DFT results

[DFT (r2SCAN)] Ni3Ir (Cmmm): net spin moment = 0.63 μ_B/atom
[DFT (r2SCAN)] Pd15InBi4 (P4/mmm): color coordinate L* = 85, a* = 0.00, CIELAB b* = 2, chroma (C*ab) = 2
[DFT (r2SCAN)] Mn2NbV (P4/mmm): C11 = 153 GPa, C12 = 52.1 GPa, C13 = 51.0 GPa, C33 = 156 GPa, C44 = 60.1 GPa, C66 = 52.7 GPa
[DFT (r2SCAN)] GaIr4Nb5 (P4/mmm): avg. Bader charge (Nb) = 1.11 e, avg. Bader charge (Ir) = -1.23 e, avg. Bader charge (Ga) = -0.65 e